Computed values

According to r2SCAN meta-GGA, the point defect $\mathrm{Hf_{Y}}$ in CrB-type SiY (1 in 16) has a substitution energy E$_{sub}$ of 0.69 eV. According to r2SCAN+D3(BJ), the point defect $\mathrm{Ru_{Ni}}$ in O1-NiO$_2$ (1 in 9) has a substitution energy E$_{sub}$ of 0.09 eV. At the optB88-vdW level, Ge substituting for Ga (5-fold site) in LaIrPtGa2 (space group Cmme) (1 in 12) (remark: doubtful: it includes the strain energy of another functional's geometry) shows a substitution energy E$_{sub}$ of 0.04 eV. According to vdW-DF2, Al substituting for Ge in La2Rh3Ge (space group P63/mmc) (1 in 6) (remark: doubtful: it includes the strain energy of another functional's geometry) has a substitution energy E$_{sub}$ of -0.84 eV.